First-principles data

Calculations on the dissociation of Mo(NH)(CO)* into Mo(NH)* and CO* on Mo/N-terminated β-Mo$_{2}$N(001) with RPBE//rev-vdW-DF2 (remark: this method puts whole depositions too far uphill; the program warned about an electronic state) yield a reaction energy (each species adsorbed separately) of 0.35 eV. With ωB97M-V//PBE0-D3(BJ), we obtain for the gas-phase reaction MoCp2H2 → MoCp2H + H (remark: not checked against measurements) a bond dissociation enthalpy at 298 K of 275.5 kJ/mol, a Gibbs energy of reaction at 298 K and 1 bar of 238 kJ/mol, a Gibbs energy of reaction at 500 K and 1 bar of 213 kJ/mol and a Gibbs energy of reaction at 700 K and 1 bar of 187 kJ/mol. Calculations on Fe migration by the interstitial mechanism in HfZrO4 (Pc) (an ordered alloy, path: the lowest for long-range travel along one line, charge 0) with r²SCAN (remark: a rival form or path lies close; the supercell may bias an open shell's anisotropy; not checked against measurements) yield a slope of the migration barrier with tensile biaxial strain in the (001) plane of -87 meV/% and a slope of the migration barrier with tensile strain under uniaxial stress along [100] of -55 meV/%. With r2SCAN-D4//ωB97X-D3(BJ), we obtain for the production of OH⁻ plus LaI$_{2}$ by dissociative attachment of a free electron to vapor-phase LaI$_{2}$(OH) (remark: not checked against measurements) a thermochemical threshold energy at 0 K of 3.78 eV. Calculations on the reaction O(surface) + 2 HF(g) → 2 F(surface) + H2O(g) on initially clean α-MoO$_{3}$(010) surface with 0.8 O atoms per nm² each replaced by 2 F (cell area 1.29 nm²) with rev-vdW-DF2//r2SCAN+rVV10 (remark: not checked against measurements; the slab may be too thin) yield a mean reaction energy (from zero up to this coverage) of 0.14 eV. Calculations on the elementary step CH$_{2}$C* → CH$_{2}$* + C* on TaSi$_{2}$(10-12) with Si termination with r2SCAN+rVV10//rev-vdW-DF2 (remark: not checked against measurements; the surface itself rearranges) yield a reaction energy (each species adsorbed separately) of 0.61 eV. With r2SCAN-D4//ωB97X-D3(BJ), we obtain for the gas-phase dissociative electron attachment e⁻ + SiF3Cl → SiF2Cl + F⁻ (remark: not checked against measurements) a thermochemical threshold energy at 0 K of 3.44 eV. With r2SCAN+rVV10, we obtain for individual Pd atom on free-standing graphene with a pore-6 defect (six atoms of one ring removed) and 6 O substitutionals on the rim sites (in its adsorbed configuration) a Bader charge of Pd of 0.14 e, a Hirshfeld moment of Pd of 0.00 μB, a net spin moment of 0 μB and a shortest Pd-C distance of 2.09 Å. Calculations on one Cl atom on free-standing monolayer h-BN with a divacancy with transition-state theory on r2SCAN+rVV10 (remark: not checked against measurements; bonds of the sheet break open; only between two bound sites, not for getting free; leaving the opening costs more; rough, by a factor of ten or more; no tunnelling) yield a log10 of the rate of crossing the barrier through the sheet in s⁻¹ (from where it lands, 25 °C) of -1.2, a log10 of the prefactor for crossing the barrier through the sheet in s⁻¹ (from where it lands, 25 °C) of 12.4, a log10 of the rate of crossing the barrier through the sheet in s⁻¹ (from where it lands, 400 °C) of 6.4 and a log10 of the prefactor for crossing the barrier through the sheet in s⁻¹ (from where it lands, 400 °C) of 12.4. Calculations on iridium thermal ALD on the Ir(111) surface by alternating Ir(CH$_{2}$CHCH$_{2}$)$_{3}$ and CH$_{3}$CH$_{2}$OH pulses (doses: 10 Pa for 2 s then 100 Pa for 10 s, with 5 s purges) with a mean-field microkinetic model on r2SCAN+rVV10//rev-vdW-DF2 (worse than guessing on published processes) (remark: this model missed its lab check; the precursor already loosens a ligand as it lands; the model has no sink for the precursor's carbon, so any that stays limits growth; no growth of Ir, with solid C favoured; that may be false, as this functional puts deposition too far uphill; not yet steady) yield a net Ir growth per cycle (100 °C) of 0.00 atoms/nm². Calculations on N_O in amorphous In-Ga-Zn-O (In:Ga:Zn = 2:3:1) (in place of an O atom that had two Ga neighbors at 1.85 and 2.02 Å and one In neighbor at 2.09 Å) with HISS (remark: a learned potential made the glass; not checked against measurements, and a related check on crystals missed; a single hole may be bound too weakly; one site in one model) yield a transition level below conduction band (+1/0) of 0.76 eV and a transition level above valence band (+1/0) of 2.88 eV. Calculations on a C atom (bonded to 2 H, N and C; one of 2 alike) of intact adsorbed HNEt2 on bare NiSi (010) substrate (Pnma axes, b < a, c) (θ = 0.89 nm⁻²) with PBEsol ΔSCF on r2SCAN+rVV10 geometries (remark: not checked against measurements; the thin slab distorts; the surface is metastable, as it has a lower form) yield a core-level C 1s binding-energy shift (relative to C bonded to 2 H, N and C in gaseous HNEt2, after adding the adsorbate-free surface's work function) of -0.32 eV. Calculations on Si on Al's site next to interstitial H in α-Al2O3 (R-3c) (charge -1, C3 symmetry, atom: the defect's H, with 1 Si and 1 Al as neighbours) with r²SCAN yield a bond angle Si-H-Al of 180 degrees. Calculations on the Nb(CH$_{3}$)* + H* → Nb* + CH$_{4}$* step on the Si-terminated (10-12) facet of NbSi$_{2}$ with harmonic transition-state theory on r2SCAN+rVV10//rev-vdW-DF2 (remark: the same calculation in rev-vdW-DF2 missed its lab check on barriers; the surface itself rearranges; the saddle is only one stage's, and another may be higher; DFT didn't follow the whole path) yield a log10 of the forward rate constant in s⁻¹ (200 °C, per site at unit coverages) of 1.9, a log10 of the forward rate constant in s⁻¹ (300 °C, per site at unit coverages) of 3.7, a log10 of the forward rate constant in s⁻¹ (400 °C, per site at unit coverages) of 5.0 and a log10 of the backward rate constant in s⁻¹ (300 °C, per site at unit coverages) of 5.2. With r²SCAN, we obtain for one N atom captured by the Ti monovacancy in tetragonal TiAl$_{3}$ (I4/mmm) (N coordinated by 4 Al and 1 Ti) a Bader charge of N of -2.41 e and a Bader volume of N of 16.5 Å³. Calculations on SiMe2(NMe2)2 adsorbed on hydroxylated monoclinic HfO2(-111), with 2.3 terminal OH and 2.3 bridging OH per nm² (coverage 0.76 per nm², intact) with HSE06-D3//r2SCAN+rVV10 (remark: not checked against measurements) yield an adsorption energy (negative if bound) of -1.46 eV. With ωB97M-V//ωB97X-D3(BJ), we obtain for the gas-phase dissociation HfCpMe⁻ → HfCp + CH3⁻ (remark: not checked against measurements) a dissociation energy at 0 K of 3.43 eV. Calculations on the reaction [Sn(OH)$_{6}$]²⁻ + C$_{3}$H$_{4}$O$_{4}$ ⇌ [Sn(C$_{3}$H$_{2}$O$_{4}$)(OH)$_{4}$]²⁻ + 2 H$_{2}$O in aqueous solution (ligand, in any protonation state: malonate) with PBE0-D3(BJ)/SMD//B3LYP-D4 with no outer waters (remark: not checked against measurements, and ωB97M-V/SMD's mean absolute error on binding constants is 8.1 log units) yield a log10 of the equilibrium constant at 25 °C of 17.6. Calculations on an isolated neutral Rh–Au atom pair (lowest-energy electronic solution found, head-on encounter, energy as E$_{CM}$) with scalar-relativistic Hartree-Fock (remark: not checked against measurements) yield a distance of closest approach (at 1000 eV) of 0.742 Å and a distance of closest approach (at 3000 eV) of 0.545 Å. With PBEsol, we obtain for an O vacancy in a stack of monoclinic HfO2(010) between W(110) electrodes with 5.6 more O per nm² (1.9 Å from the electrode's outer plane at interface 2, at a site bonded to 2 Hf + 1 W, 9.4×10¹³ per cm²) (remark: one site in one model) a number of Bader electrons that the electrode gains from the defect of 0.75. With ωB97M-V/SMD//B3LYP-D4, we obtain for the aqueous cleavage of the Si-Cl bond of Si(OSiH3)2(OH)-Cl (a cluster model of SiO2 with leftover Cl) by water (helped by HF) (associative pathway, 3 additional explicit waters, etchant concentration 1 mol/L) (remark: this method missed its lab check) a Gibbs energy barrier at 25 °C (largest rise from the reactants or any minimum reached first) of 47.0 kJ/mol, a log10 of the Eyring rate per bond in s⁻¹ (25 °C, 1 mol/L of etchant) of 4.6 and a log10 of the second-order Eyring rate constant per bond in L mol⁻¹ s⁻¹ (25 °C, dilute limit) of 4.6. Calculations on an In atom (neighbours O at 2.07, 2.09, 2.09, 2.30 and 2.37 Å; nearest metal Zn at 2.87 Å; 4.83 Å from the defect) at an O vacancy (charge +1; the missing O was bonded to 3 In and 1 Zn; nearest metals Zn at 1.7 Å, In at 2.1 Å, In at 2.4 Å, In at 2.7 Å and In at 3.4 Å) in amorphous oxide with a metal composition of In:Ga:Zn = 3:1:2 with HSE06 on r2SCAN geometries (remark: not checked against measurements; a learned potential made the glass; it may ionize in a larger cell; this method's Ga and In couplings were 30 to 70% too small in two measured radicals; the isotropic part lacks core polarization; this form is never the stable one in HSE06) yield an isotropic ¹¹⁵In hyperfine coupling of 141 MHz, a principal ¹¹⁵In hyperfine value (smallest in size) of 139 MHz, a principal ¹¹⁵In hyperfine value (middle in size) of 140 MHz and a principal ¹¹⁵In hyperfine value (largest in size) of 143 MHz. Calculations on Ga at the fcc Ag Σ5 (310)[001] symmetric tilt GB (X_Ag substitutional at the GB, distance to GB plane 1.8 Å, one X atom per 1.07 nm²) with r²SCAN (remark: this method missed its lab check) yield a segregation energy from a substitutional site in bulk Ag (negative if bound) of -0.05 eV. Calculations on the YCl$_{3}$ + C$_{2}$H$_{4}$ dissociation channel of the isolated YCl$_{3}$(C$_{2}$H$_{4}$) molecule with ωB97M-V//ωB97X-D3(BJ) (remark: not checked against measurements) yield a bond dissociation energy at 0 K of 0.81 eV. Calculations on gaseous Co(SiCl3)(CO) (name: carbonyl(trichlorosilyl)cobalt) with B2GP-PLYP-D3(BJ)//ωB97X-D3(BJ) (remark: not checked against measurements; an electronic state is unsure) yield a vertical electron affinity of 1.15 eV. With rev-vdW-DF2, we obtain for the reaction SiHI* → SiH* + I* on Si-terminated hexagonal MoSi2(10-11) (remark: this method missed its lab check; the surface itself rearranges) an activation barrier from the adsorbed reactant of 0.34 eV. Calculations on C at an interstitial site (C$_{\mathrm{i}}$) in cubic BAs (F-43m) (q = +1, 1 unpaired spin) with HSE06 (remark: from a small supercell, whose images affect the defect strongly) yield a distance from C to B (the nearest B) of 1.43 Å, a stretching force constant between C and B (the nearest B) of 34.3 eV/Å², a distance from C to As (the 2 nearest As) of 1.88 Å and a stretching force constant between C and As (the 2 nearest As) of 14.8 eV/Å². Calculations on an O atom (bonded to 2 In and 1 Zn; 3.30 Å from the defect) at an O vacancy (charge 0; the missing O was bonded to 1 In, 1 Ga and 2 Zn; nearest metals Ga at 1.7 Å, In at 1.8 Å, Zn at 1.9 Å, Zn at 2.8 Å and Zn at 2.9 Å) in amorphous oxide with a metal composition of In:Ga:Zn = 5:1:6 with r²SCAN (remark: such values missed their lab check; a learned potential made the glass) yield a quadrupole coupling C_Q of ¹⁷O of 3.96 MHz and a field-gradient asymmetry η of 0.52. Calculations on an isolated pair of neutral Ti and Ag atoms (lowest electronic state found, relative to the separate atoms) with scalar-relativistic Hartree-Fock (remark: not checked against measurements) yield an interaction energy (2 Å apart) of 2.835 eV, an interaction energy (2.2 Å apart) of 1.137 eV and an interaction energy (2.4 Å apart) of 0.248 eV. With LAK on r2SCAN geometries, we obtain for an O atom (bonded to 3 In and 1 Ga; 3.48 Å from the defect) at an O vacancy (charge 0; the missing O was bonded to 1 In, 1 Ga and 1 Zn; nearest metals Zn at 1.7 Å, Ga at 1.7 Å, In at 2.5 Å, Ga at 2.6 Å and In at 2.9 Å) in amorphous InGaZnO$_{4}$ (remark: such values missed their lab check; a learned potential made the glass; includes a lasting rearrangement of the glass; the sign means little, as η is near 1) a quadrupole coupling C_Q of ¹⁷O of -2.26 MHz. With HSE06 on r2SCAN+rVV10 geometries, we obtain for monoclinic (P21/c) HfO2 with Si on 6.25% of the cation sites (clamped to the polar phase's (111) plane at +1% biaxial strain, in its own lowest orientation, one quasi-random Hf30Si2O64 cell) (remark: not checked against measurements; the monoclinic phase is strongly distorted) a calculated band gap (counting any defect levels) of 6.2 eV. Calculations on an isolated TiO$_{2}$(112) slab of 6 cation layers cleaved from bulk anatase (I41/amd) (substitutional NH on O sites, 1 per side per 29 Å² cell) with one-shot HSE06 on r2SCAN+rVV10 orbitals and geometries (remark: not checked against measurements; sensitive to the arrangement of H; one-shot gaps come out too wide in this compound; the k-mesh can miss a band edge) yield an electron affinity (from the bulk band edge, mean of both faces) of 3.83 eV.